Relaxed structures from a DFT study of these cases:
- Si on N's site with added H near the interface of Si3N4 on the polar faces of GaN
- Si on N's site near the interface of Si3N4 on the polar faces of GaN

They can include metastable forms and reference structures, such as a clean host or a free molecule. Learned potentials proposed many of the starting structures, and made any amorphous part.

A periodic cell (Ga75H22N145Si51, charge +2), relaxed in r2SCAN:
293
Lattice="11.4786 0 0 -0.4415 11.4701 0 -0.2932 -0.2245 23.9293" pbc="T T T"
H 7.217 10.35 0.008
N 10.154 1.227 0.439
N 0.023 6.62 0.54
N 9.177 4.391 0.671
N 6.118 4.974 0.746
N 6.985 1.962 0.795
N 3.833 2.706 0.831
N 0.755 3.553 0.827
N 2.156 8.854 0.809
N 10.524 9.629 0.768
N 4.296 11.091 0.778
N 1.677 0.43 0.858
N 3.048 5.766 0.87
N 8.286 7.348 0.912
N 5.243 8.077 0.859
N 7.407 10.413 0.997
Ga 8.731 2.49 1.233
Ga 1.776 7.027 1.331
Ga 10.118 7.829 1.313
Ga 9.219 10.972 1.294
Ga 6.517 0.275 1.443
Ga 3.375 0.899 1.444
Ga 0.385 1.678 1.35
Ga 5.682 3.168 1.389
Ga 2.572 4.067 1.443
Ga 10.94 4.858 1.39
Ga 7.832 5.542 1.42
Ga 4.752 6.259 1.379
Ga 0.826 10.171 1.352
Ga 6.975 8.623 1.506
Ga 3.906 9.338 1.469
N 0.345 1.727 3.332
N 8.789 2.49 3.263
N 10.957 4.804 3.313
N 7.856 5.517 3.341
N 1.696 7.087 3.332
N 10.085 7.832 3.299
N 0.795 10.12 3.345
N 9.207 10.929 3.29
N 6.524 0.192 3.399
N 3.461 0.938 3.399
N 5.64 3.247 3.356
N 2.56 3.987 3.389
N 4.812 6.312 3.356
N 6.969 8.622 3.418
N 3.893 9.364 3.393
Ga 7.004 1.991 3.942
Ga 3.03 5.787 3.928
Ga -0.049 6.567 3.929
Ga 8.286 7.312 3.911
Ga 10.514 9.644 3.925
Ga 1.672 0.444 3.975
Ga 10.081 1.228 3.984
Ga 3.892 2.723 4.01
Ga 0.798 3.491 3.977
Ga 9.199 4.253 3.954
Ga 6.085 5.014 3.989
Ga 5.207 8.08 4.025
Ga 2.112 8.869 3.987
Ga 7.444 10.422 3.988
Ga 4.337 11.154 4.041
N 8.242 7.306 5.849
N 7.004 1.983 5.921
N 0.811 3.486 5.939
N 9.211 4.27 5.919
N 6.09 5.016 5.938
N 3.033 5.775 5.909
N -0.048 6.532 5.896
N 10.518 9.619 5.947
N 1.68 0.438 5.958
N 10.09 1.212 5.956
N 3.892 2.73 5.966
N 5.195 8.093 5.968
N 2.116 8.879 5.95
N 7.457 10.408 5.954
N 4.341 11.158 5.991
Ga 10.02 7.779 6.293
Ga 1.747 7.065 6.45
Ga 7.853 5.523 6.517
Ga 6.966 8.632 6.536
Ga 6.559 0.209 6.589
Ga 3.443 0.958 6.609
Ga 0.377 1.714 6.618
Ga 8.756 2.486 6.573
Ga 5.661 3.229 6.571
Ga 2.573 4.005 6.579
Ga 10.981 4.749 6.563
Ga 4.78 6.295 6.571
Ga 3.882 9.38 6.593
Ga 0.804 10.147 6.631
Ga 9.209 10.911 6.632
H 0.901 7.656 8.388
N 8.741 2.535 8.528
N 5.657 3.233 8.528
N 11.011 4.651 8.527
N 7.824 5.53 8.469
N 4.772 6.304 8.534
N 1.812 7.158 8.466
N 6.879 8.687 8.492
N 3.886 9.413 8.54
N 6.563 0.215 8.556
N 3.469 0.992 8.569
N 0.4 1.7 8.6
N 2.574 4.029 8.553
Si 10.152 7.991 8.633
N 0.856 10.198 8.619
N 9.205 11.01 8.594
Ga 9.184 4.306 9.136
Ga 8.003 7.309 9.115
Ga 5.156 8.114 9.15
Ga 10.07 1.307 9.214
Ga 6.993 1.994 9.188
Ga 3.91 2.757 9.22
Ga 6.085 4.989 9.157
Ga 3.065 5.755 9.231
Ga 7.456 10.429 9.204
Ga 4.35 11.183 9.181
Ga 1.758 0.49 9.305
Ga 0.867 3.439 9.269
Ga 0.02 6.293 9.292
Ga 2.203 8.999 9.317
Ga 10.599 9.999 9.534
N 8.37 7.392 11.005
N 9.22 4.359 11.057
N 6.159 5.002 11.102
N 3.025 5.814 11.149
N 5.256 8.065 11.08
N 4.296 11.111 11.117
N 10.071 1.272 11.155
N 7.003 1.982 11.155
N 3.914 2.779 11.171
N -0.002 6.586 11.151
N 2.166 8.855 11.231
N 7.458 10.419 11.173
N 1.75 0.446 11.284
N 0.85 3.516 11.258
N 10.591 9.848 11.501
Ga 6.492 0.179 11.729
Ga 8.775 2.583 11.718
Ga 10.976 4.818 11.743
Ga 7.892 5.62 11.732
Ga 4.824 6.267 11.722
Ga 10.14 7.944 11.735
Ga 7.008 8.627 11.715
Ga 5.682 3.232 11.796
Ga 3.966 9.313 11.806
Ga 3.518 0.989 11.881
Ga 0.365 1.704 11.885
Ga 1.728 7.062 11.876
Ga 2.621 4.052 11.95
Ga 9.116 11.064 11.984
Ga 0.98 10.15 12.122
H 0.214 1.496 13.415
H 3.776 1.137 13.457
N 6.117 0.006 13.554
N 8.948 2.962 13.566
N 10.805 5.191 13.635
N 8.098 5.783 13.634
N 5.026 6.105 13.606
N 10.016 7.809 13.62
N 7.003 8.275 13.583
N 2.959 4.285 13.808
N 1.424 7.138 13.769
N 4.085 8.69 13.766
N 5.59 3.143 13.866
N 9.037 0.005 13.964
N 1.611 9.827 13.998
H 6.561 3.389 14.098
H -0.014 4.524 14.082
Si 9.153 4.576 14.117
Si 8.422 7.427 14.158
Si 5.514 7.607 14.211
H 4.29 9.618 14.171
Si -0.2 6.837 14.288
Si 4.567 4.651 14.37
H 0.461 2.644 14.479
Si 2.41 8.339 14.52
H 9.336 10.98 14.522
Si 5.599 1.332 14.592
Si 6.964 11.185 14.64
Si 8.837 1.731 14.74
N 0.56 3.395 15.166
N 7.257 1.382 15.294
Si 2.185 3.903 15.282
Si 0.909 10.6 15.284
N 1.525 0.807 15.514
N 10.681 10.637 15.689
N 3.384 2.733 15.845
N 9.202 4.321 15.777
N 4.661 0.448 15.907
N 10.105 1.834 15.923
N 5.712 7.644 15.914
N 8.486 7.865 15.856
N 6.596 10.167 15.929
N -0.377 6.79 16.026
N 4.72 4.83 16.094
Si 10.623 3.454 16.197
N 2.822 8.035 16.191
Si -0.097 0.798 16.299
Si 3.028 1.174 16.286
H 9.044 5.103 16.402
N 1.962 5.254 16.403
Si 7.054 8.586 16.454
Si 9.815 7.583 16.912
Si 4.395 7.92 16.921
N 1.3 10.022 16.914
Si 5.279 10.859 16.932
Si 4.55 3.336 16.99
H 6.439 2.06 17.076
Si 3.457 5.389 17.212
Si 0.512 5.748 17.168
Si -0.355 10.19 17.316
N 4.262 9.569 17.541
N 11.087 4.206 17.628
Si 2.524 9.162 17.625
N 5.703 2.351 17.725
H 6.819 6.034 17.838
N 2.596 1.347 17.928
N -0.137 0.309 18.014
N 10.31 8.908 17.952
N 9.404 6.426 18.092
N 4.08 6.689 18.112
N 6.862 0.11 18.177
N 3.502 3.994 18.2
N 7.097 8.758 18.16
H 2.055 0.603 18.343
N 0.613 6.742 18.599
H 8.737 2.135 18.68
Si 7.932 5.98 18.798
Si 2.676 2.723 18.938
Si 7.38 10.351 18.89
N 9.649 2.196 19.125
Si 10.068 3.876 19.066
Si 5.918 1.262 19.157
N 8.362 4.415 19.339
N 2.119 8.838 19.349
Si 10.364 0.675 19.425
Si 10.573 6.503 19.38
N 8.985 10.661 19.511
Si 6.508 8.113 19.726
Si 10.116 9.286 19.658
Si 4.286 6.265 19.836
N 4.983 -0.083 19.954
N 1.305 3.016 19.969
Si 1.614 7.257 19.953
N 3.822 2.284 20.114
N 10.937 4.97 20.086
N 5.435 4.888 20.171
N 2.574 5.848 20.279
N 7.503 6.848 20.251
N 9.904 7.759 20.326
N 4.901 7.912 20.282
N 6.646 9.742 20.323
N 6.407 2.459 20.373
Si 7.118 4.025 20.433
N 2.147 0.306 20.506
Si 1.136 4.644 20.615
N -0.022 9.875 20.613
Si 1.722 10.052 20.593
Si 3.78 0.726 20.792
Si 4.9 3.353 20.752
Si 4.786 9.722 20.809
N 10.993 0.922 21.137
Si 1.133 1.582 21.05
H -0.381 10.691 21.125
Si 8.696 7.36 21.473
H 0.171 8.223 21.53
N 0.711 7.357 21.571
N 3.141 9.864 21.687
Si 7.266 10.081 21.92
N 8.365 0.274 22.142
N 7.361 4.293 22.171
N 0.781 4.817 22.327
N 8.21 8.733 22.331
N 4.509 3.629 22.407
N 9.547 6.013 22.363
N 5.535 10.136 22.412
H 7.558 0.822 22.465
N 4.08 0.93 22.47
Si 9.802 1.249 22.486
N 1.672 2.28 22.539
N 10.119 3.022 22.511
H 5.491 6.119 22.555
Si -0.164 6.223 22.639
Si 8.967 4.383 22.823
Si 5.78 4.718 22.922
Si 3.427 2.395 23.036
Si 0.377 3.337 23.031
Si 4.055 10.82 22.954
H 1.923 8.63 23.716
H 10.147 9.387 23.675
H 7.944 7.281 23.829
H 4.978 7.91 23.768

A periodic cell (Ga75H22N145Si51, charge +3, net moment 1 μB), relaxed in r2SCAN:
293
Lattice="11.4786 0 0 -0.4415 11.4701 0 -0.2932 -0.2245 23.9293" pbc="T T T"
H 7.205 10.337 0
N 10.167 1.234 0.428
N 0.038 6.632 0.528
N 9.186 4.402 0.67
N 6.133 4.987 0.741
N 10.538 9.643 0.735
N 6.994 1.971 0.787
N 3.847 2.723 0.827
N 0.76 3.579 0.825
N 3.073 5.771 0.832
N 2.187 8.861 0.768
N 4.311 11.098 0.772
N 8.304 7.358 0.904
N 5.268 8.08 0.854
N 1.688 0.469 0.989
N 7.416 10.414 0.985
Ga 8.732 2.512 1.231
Ga 1.8 7.022 1.305
Ga 10.131 7.835 1.299
Ga 0.836 10.109 1.328
Ga 9.222 10.982 1.273
Ga 6.545 0.283 1.44
Ga 0.325 1.762 1.368
Ga 5.707 3.19 1.387
Ga 2.587 4.093 1.442
Ga 10.943 4.888 1.388
Ga 7.845 5.559 1.421
Ga 4.765 6.265 1.381
Ga 3.478 0.938 1.459
Ga 6.996 8.625 1.512
Ga 3.937 9.337 1.457
N 0.359 1.743 3.317
N 8.804 2.508 3.258
N 10.972 4.821 3.308
N 7.878 5.54 3.343
N 1.718 7.093 3.292
N 10.117 7.853 3.28
N 0.84 10.145 3.291
N 9.22 10.952 3.26
N 6.543 0.203 3.394
N 3.487 0.954 3.384
N 5.661 3.262 3.351
N 2.577 4.005 3.386
N 4.826 6.321 3.356
N 7.001 8.628 3.422
N 3.927 9.37 3.375
Ga 7.02 2.003 3.944
Ga 3.043 5.808 3.95
Ga -0.018 6.584 3.923
Ga 8.328 7.329 3.926
Ga 10.535 9.675 3.881
Ga 1.698 0.475 3.955
Ga 10.084 1.241 3.979
Ga 3.914 2.751 4.012
Ga 0.815 3.52 3.979
Ga 9.216 4.272 3.957
Ga 6.107 5.031 3.992
Ga 5.239 8.083 4.026
Ga 2.153 8.852 3.954
Ga 7.463 10.43 3.986
Ga 4.361 11.153 4.037
N 1.709 0.486 5.909
N 10.1 1.227 5.949
N 7.018 1.99 5.92
N 0.822 3.502 5.934
N 9.226 4.283 5.919
N 6.121 5.029 5.938
N 3.039 5.798 5.922
N -0.02 6.547 5.874
N 8.313 7.333 5.873
N 2.162 8.857 5.902
N 10.564 9.687 5.865
N 3.912 2.744 5.959
N 5.24 8.094 5.966
N 7.476 10.416 5.954
N 4.352 11.159 5.981
Ga 10.11 7.846 6.274
Ga 7.883 5.547 6.528
Ga 1.736 7.077 6.547
Ga 7.009 8.629 6.545
Ga 0.882 10.169 6.472
Ga 6.569 0.215 6.582
Ga 3.466 0.974 6.604
Ga 0.385 1.731 6.606
Ga 8.765 2.504 6.575
Ga 5.681 3.244 6.573
Ga 2.589 4.02 6.581
Ga 10.993 4.776 6.559
Ga 4.798 6.297 6.574
Ga 3.916 9.369 6.583
Ga 9.231 10.921 6.605
N 6.522 0.217 8.548
N 8.739 2.548 8.53
N 5.653 3.222 8.526
N 2.586 4.006 8.547
N 11.021 4.715 8.526
N 7.839 5.529 8.478
N 4.816 6.286 8.53
N 1.798 7.069 8.51
N 6.956 8.66 8.508
N 3.918 9.362 8.528
N 1.04 10.18 8.451
N 3.441 0.966 8.56
N 0.383 1.701 8.588
Si 10.187 8.04 8.598
H 0.163 9.659 8.574
N 9.141 11.036 8.592
Ga 9.206 4.325 9.141
Ga 5.201 8.083 9.149
Ga 10.057 1.332 9.222
Ga 6.986 1.993 9.191
Ga 3.903 2.735 9.217
Ga 6.099 4.971 9.165
Ga 3.082 5.758 9.204
Ga 0.182 6.362 9.23
Ga 8.054 7.264 9.201
Ga 2.219 8.826 9.244
Ga 7.373 10.439 9.212
Ga 4.31 11.15 9.177
Ga 1.722 0.469 9.289
Ga 0.869 3.456 9.254
Ga 10.167 9.979 9.776
N 9.197 4.357 11.061
N 6.138 4.982 11.11
N 3.012 5.799 11.143
N -0.037 6.615 11.103
N 8.324 7.379 11.077
N 5.244 8.054 11.079
N 4.272 11.095 11.112
N 1.706 0.418 11.248
N 10.046 1.261 11.165
N 6.986 1.972 11.154
N 3.891 2.754 11.166
N 0.831 3.518 11.243
N 2.134 8.84 11.188
N 7.44 10.417 11.187
N 10.507 9.843 11.617
Ga 6.455 0.179 11.736
Ga 8.753 2.588 11.723
Ga 10.956 4.833 11.708
Ga 4.803 6.254 11.725
Ga 6.978 8.622 11.749
Ga 5.654 3.214 11.797
Ga 7.856 5.601 11.768
Ga 10.096 7.891 11.788
Ga 3.934 9.293 11.782
Ga 3.479 0.967 11.872
Ga 0.349 1.704 11.874
Ga 2.609 4.045 11.944
Ga 1.71 7.054 11.862
Ga 0.968 10.131 12.103
Ga 9.05 11.108 12.09
H 3.672 1.094 13.442
H 0.225 1.484 13.405
N 6.105 0.03 13.567
N 8.931 2.951 13.574
N 10.797 5.181 13.615
N 5.015 6.1 13.609
N 6.986 8.273 13.611
N 8.075 5.765 13.662
N 9.999 7.785 13.657
N 2.951 4.275 13.806
N 1.408 7.126 13.759
N 4.065 8.683 13.754
N 5.575 3.133 13.87
N 9.018 0.007 14.008
H -0.018 4.509 14.046
N 1.585 9.816 13.982
H 6.548 3.384 14.088
Si 9.148 4.567 14.12
Si 8.399 7.409 14.182
Si 5.494 7.604 14.218
H 4.266 9.615 14.152
Si -0.207 6.817 14.298
Si 4.556 4.647 14.372
H 0.455 2.636 14.481
Si 2.394 8.33 14.512
Si 5.598 1.347 14.621
H 9.321 10.98 14.57
Si 6.94 11.19 14.664
Si 8.82 1.742 14.77
N 0.554 3.391 15.162
N 7.244 1.386 15.327
Si 2.179 3.897 15.28
Si 0.894 10.595 15.272
N 1.517 0.801 15.515
N 10.665 10.637 15.683
N 3.378 2.727 15.848
N 9.207 4.313 15.78
N 4.651 0.447 15.916
N 10.1 1.833 15.935
N 5.694 7.639 15.92
N 8.47 7.852 15.873
N 6.578 10.162 15.94
N -0.383 6.774 16.033
N 4.713 4.823 16.097
Si 10.627 3.451 16.201
N 2.808 8.032 16.184
Si -0.102 0.795 16.301
Si 3.018 1.169 16.29
H 9.034 5.091 16.405
N 1.958 5.248 16.4
Si 7.038 8.578 16.46
Si 9.807 7.571 16.916
Si 4.378 7.916 16.923
N 1.284 10.013 16.902
Si 5.263 10.852 16.942
Si 4.543 3.331 16.995
H 6.433 2.059 17.087
Si 3.45 5.383 17.213
Si 0.511 5.739 17.171
Si -0.369 10.181 17.307
N 4.244 9.566 17.547
N 11.091 4.196 17.636
Si 2.509 9.159 17.617
N 5.695 2.348 17.735
H 6.813 6.031 17.846
N 2.583 1.342 17.933
N -0.143 0.3 18.014
N 10.302 8.901 17.951
N 9.402 6.415 18.097
N 4.066 6.685 18.114
N 6.856 0.105 18.183
N 3.493 3.989 18.205
N 7.087 8.752 18.165
H 2.029 0.603 18.34
N 0.612 6.736 18.599
H 8.741 2.131 18.669
Si 7.929 5.975 18.804
Si 2.671 2.717 18.943
Si 7.374 10.345 18.89
N 9.645 2.191 19.132
Si 10.066 3.871 19.069
Si 5.919 1.257 19.162
N 8.361 4.41 19.343
N 2.112 8.836 19.346
Si 10.357 0.666 19.419
Si 10.572 6.496 19.38
N 8.98 10.654 19.513
Si 6.505 8.107 19.728
Si 10.114 9.28 19.656
Si 4.282 6.261 19.835
Si 1.614 7.253 19.948
N 4.981 -0.087 19.962
N 1.308 3.01 19.992
N 3.814 2.282 20.125
N 10.937 4.964 20.091
N 5.434 4.886 20.17
N 2.57 5.842 20.28
N 7.503 6.845 20.258
N 9.908 7.753 20.326
N 4.897 7.907 20.284
N 6.643 9.736 20.326
N 6.403 2.454 20.38
Si 7.118 4.019 20.433
N 2.142 0.299 20.512
Si 1.138 4.645 20.613
N -0.025 9.87 20.615
Si 1.719 10.044 20.589
Si 4.899 3.352 20.747
Si 3.775 0.722 20.792
Si 4.787 9.714 20.806
N 10.987 0.917 21.136
Si 1.126 1.572 21.051
H -0.387 10.688 21.12
Si 8.699 7.361 21.471
H 0.169 8.217 21.526
N 0.716 7.356 21.57
N 3.14 9.861 21.691
Si 7.272 10.08 21.916
N 8.363 0.278 22.145
N 7.361 4.294 22.171
N 0.791 4.81 22.326
N 8.223 8.737 22.333
N 4.51 3.633 22.405
N 9.552 6.014 22.364
N 5.541 10.131 22.415
H 7.553 0.826 22.458
N 4.069 0.926 22.476
Si 9.796 1.257 22.465
N 10.117 3.026 22.51
H 5.489 6.127 22.549
N 1.651 2.235 22.575
Si -0.157 6.221 22.629
Si 8.966 4.391 22.819
Si 5.784 4.728 22.915
Si 4.066 10.818 22.944
Si 3.439 2.402 23.031
Si 0.367 3.339 23.027
H 10.137 9.383 23.643
H 1.968 8.621 23.674
H 7.954 7.295 23.821
H 5.011 7.907 23.763

A periodic cell (Ga75H22N145Si51, charge +3, net moment 1 μB), relaxed in r2SCAN:
293
Lattice="11.4786 0 0 -0.4415 11.4701 0 -0.2932 -0.2245 23.9293" pbc="T T T"
H 7.201 10.346 0
N 10.161 1.237 0.427
N 0.029 6.625 0.531
N 9.19 4.394 0.668
N 6.135 4.979 0.74
N 1.693 0.443 0.829
N 6.996 1.969 0.787
N 3.845 2.717 0.821
N 0.763 3.56 0.822
N 5.265 8.082 0.844
N 2.181 8.863 0.779
N 10.539 9.638 0.751
N 4.313 11.097 0.77
N 8.297 7.352 0.903
N 3.054 5.768 0.991
N 7.413 10.418 0.985
Ga 8.742 2.494 1.231
Ga 0.39 1.67 1.333
Ga 1.724 7.089 1.337
Ga 10.122 7.844 1.304
Ga 0.843 10.19 1.329
Ga 9.226 10.98 1.27
Ga 6.531 0.282 1.44
Ga 3.388 0.894 1.425
Ga 5.699 3.169 1.388
Ga 10.943 4.861 1.391
Ga 7.859 5.549 1.423
Ga 4.845 6.281 1.392
Ga 2.553 3.985 1.47
Ga 7.003 8.633 1.509
Ga 3.929 9.349 1.454
N 0.356 1.739 3.313
N 8.801 2.501 3.258
N 5.658 3.256 3.35
N 10.97 4.811 3.308
N 7.873 5.533 3.343
N 4.811 6.31 3.342
N 1.722 7.073 3.293
N 10.113 7.841 3.284
N 0.835 10.118 3.318
N 9.218 10.943 3.262
N 6.542 0.196 3.395
N 3.489 0.949 3.376
N 2.576 4.002 3.39
N 6.997 8.62 3.418
N 3.924 9.362 3.373
Ga 1.695 0.462 3.928
Ga 7.021 1.994 3.943
Ga -0.031 6.571 3.928
Ga 8.325 7.323 3.928
Ga 10.538 9.669 3.885
Ga 10.092 1.235 3.973
Ga 3.918 2.723 4.011
Ga 0.799 3.496 3.981
Ga 9.212 4.26 3.959
Ga 6.108 5.015 3.992
Ga 3.037 5.794 3.979
Ga 5.235 8.088 4.025
Ga 2.147 8.856 3.961
Ga 7.464 10.428 3.985
Ga 4.353 11.157 4.031
N 1.709 0.481 5.903
N 10.098 1.222 5.949
N 7.016 1.986 5.919
N 0.823 3.498 5.936
N 9.225 4.278 5.919
N 6.117 5.026 5.934
N 3.039 5.792 5.93
N -0.019 6.542 5.874
N 8.311 7.327 5.873
N 2.165 8.844 5.908
N 10.559 9.68 5.874
N 3.911 2.74 5.959
N 5.239 8.084 5.962
N 7.474 10.41 5.954
N 4.351 11.152 5.979
Ga 10.108 7.842 6.278
Ga 7.882 5.542 6.529
Ga 7.01 8.625 6.545
Ga 0.882 10.166 6.462
Ga 6.566 0.21 6.581
Ga 3.461 0.965 6.599
Ga 0.386 1.721 6.601
Ga 8.765 2.497 6.574
Ga 5.679 3.237 6.573
Ga 2.587 4.009 6.588
Ga 10.993 4.769 6.561
Ga 4.8 6.293 6.582
Ga 1.733 7.074 6.557
Ga 3.916 9.364 6.584
Ga 9.23 10.918 6.607
N 1.042 10.176 8.448
N 6.523 0.215 8.548
N 8.739 2.546 8.53
N 5.654 3.22 8.525
N 11.021 4.711 8.527
N 7.838 5.526 8.478
N 4.817 6.283 8.534
N 1.797 7.064 8.515
N 6.957 8.656 8.507
N 3.92 9.358 8.529
N 3.442 0.963 8.558
N 0.383 1.699 8.587
N 2.587 4.003 8.55
Si 10.188 8.036 8.599
H 0.163 9.657 8.563
N 9.141 11.034 8.594
Ga 9.206 4.321 9.142
Ga 10.059 1.33 9.223
Ga 6.988 1.99 9.191
Ga 3.904 2.731 9.218
Ga 6.101 4.968 9.168
Ga 3.082 5.754 9.209
Ga 0.18 6.358 9.235
Ga 8.056 7.261 9.203
Ga 5.203 8.081 9.152
Ga 2.219 8.824 9.245
Ga 7.374 10.437 9.212
Ga 4.311 11.148 9.177
Ga 1.723 0.466 9.286
Ga 0.869 3.452 9.256
Ga 10.173 9.977 9.774
N 9.2 4.357 11.062
N 6.141 4.981 11.113
N 3.016 5.798 11.146
N -0.033 6.614 11.108
N 8.326 7.377 11.078
N 5.248 8.054 11.081
N 4.275 11.094 11.112
N 1.708 0.417 11.247
N 10.049 1.261 11.166
N 6.989 1.972 11.155
N 3.894 2.753 11.167
N 0.834 3.517 11.245
N 2.137 8.839 11.189
N 7.442 10.416 11.188
N 10.51 9.842 11.615
Ga 6.458 0.179 11.737
Ga 8.756 2.588 11.725
Ga 10.959 4.832 11.712
Ga 4.806 6.255 11.727
Ga 5.657 3.212 11.797
Ga 7.859 5.6 11.771
Ga 10.099 7.891 11.789
Ga 6.982 8.622 11.751
Ga 3.937 9.293 11.782
Ga 3.481 0.966 11.872
Ga 0.352 1.703 11.875
Ga 2.612 4.044 11.946
Ga 1.714 7.053 11.865
Ga 0.971 10.131 12.104
Ga 9.054 11.107 12.089
H 3.669 1.091 13.441
H 0.231 1.487 13.407
N 6.112 0.035 13.568
N 8.938 2.954 13.576
N 10.803 5.184 13.619
N 5.021 6.104 13.61
N 6.993 8.276 13.612
N 8.081 5.767 13.665
N 10.005 7.788 13.659
N 2.956 4.279 13.807
N 1.414 7.129 13.762
N 4.07 8.687 13.755
N 5.58 3.136 13.87
N 9.026 0.01 14.009
N 1.59 9.819 13.983
H 6.554 3.387 14.086
H -0.013 4.511 14.051
Si 9.154 4.569 14.124
Si 8.405 7.411 14.185
Si 5.501 7.607 14.22
H 4.272 9.619 14.152
Si -0.201 6.82 14.301
Si 4.562 4.651 14.373
H 0.461 2.642 14.489
Si 2.4 8.335 14.513
Si 5.608 1.352 14.624
H 9.329 10.983 14.571
Si 6.948 11.194 14.664
Si 8.829 1.745 14.772
N 0.561 3.396 15.17
N 7.253 1.39 15.328
Si 2.186 3.902 15.283
Si 0.901 10.601 15.273
N 1.524 0.807 15.515
N 10.673 10.643 15.686
N 3.386 2.734 15.85
N 9.213 4.318 15.784
N 4.66 0.454 15.918
N 10.107 1.839 15.94
N 5.702 7.644 15.922
N 8.478 7.856 15.876
N 6.586 10.167 15.941
N -0.374 6.781 16.037
N 4.722 4.83 16.096
Si 10.632 3.458 16.209
N 2.815 8.038 16.186
Si -0.093 0.802 16.304
Si 3.026 1.175 16.29
H 9.038 5.098 16.407
N 1.966 5.255 16.404
Si 7.046 8.583 16.461
Si 9.816 7.578 16.92
Si 4.386 7.924 16.923
N 1.293 10.021 16.903
Si 5.273 10.859 16.943
Si 4.552 3.338 16.995
H 6.444 2.067 17.086
Si 3.46 5.391 17.212
Si 0.519 5.746 17.175
Si -0.36 10.189 17.311
N 4.253 9.572 17.547
N -0.382 4.208 17.642
Si 2.517 9.167 17.619
N 5.707 2.356 17.734
H 6.826 6.032 17.847
N 2.593 1.35 17.932
N -0.133 0.307 18.016
N 10.314 8.907 17.956
N 9.413 6.423 18.104
N 4.075 6.692 18.114
N 6.867 0.112 18.181
N 3.505 3.999 18.206
N 7.096 8.759 18.166
H 2.045 0.61 18.345
N 0.622 6.741 18.606
H 8.757 2.14 18.665
Si 7.94 5.981 18.807
Si 2.677 2.727 18.938
Si 7.386 10.353 18.891
N 9.657 2.199 19.135
Si 10.081 3.877 19.079
Si 5.929 1.264 19.16
N 2.118 8.846 19.348
Si 10.37 0.675 19.426
N 8.376 4.418 19.351
Si 10.582 6.508 19.387
N 8.991 10.662 19.516
Si 6.514 8.116 19.729
Si 10.124 9.29 19.661
Si 4.294 6.273 19.834
N 4.989 -0.077 19.956
N 1.307 3.025 19.971
Si 1.624 7.266 19.952
N 3.817 2.295 20.124
N 10.953 4.976 20.104
N 5.445 4.897 20.177
N 2.584 5.856 20.29
N 7.509 6.853 20.259
N 9.915 7.764 20.333
N 4.907 7.915 20.285
N 6.651 9.745 20.326
N 6.406 2.464 20.38
Si 7.126 4.024 20.433
N 2.153 0.311 20.508
Si 1.159 4.653 20.615
N -0.016 9.879 20.62
Si 1.727 10.059 20.593
Si 4.902 3.363 20.748
Si 3.786 0.734 20.788
Si 4.794 9.726 20.806
Si 1.141 1.589 21.048
N 11.001 0.928 21.138
H -0.376 10.694 21.134
Si 8.701 7.37 21.473
H 0.186 8.238 21.535
N 0.723 7.37 21.577
N 3.148 9.868 21.687
Si 7.276 10.088 21.918
N 8.372 0.283 22.138
N 7.373 4.293 22.172
N 0.815 4.836 22.343
N 8.218 8.739 22.337
N 4.509 3.648 22.41
N 9.556 6.018 22.364
N 5.545 10.138 22.413
H 7.565 0.831 22.459
N 4.093 0.937 22.468
Si 9.811 1.256 22.475
N 1.683 2.293 22.535
N 10.137 3.035 22.508
H 5.503 6.127 22.56
Si -0.161 6.235 22.625
Si 8.98 4.39 22.819
Si 5.8 4.722 22.909
Si 4.066 10.825 22.945
Si 3.434 2.399 23.022
Si 0.387 3.343 23.023
H 1.948 8.643 23.685
H 10.159 9.392 23.658
H 7.952 7.29 23.82
H 5.019 7.921 23.753
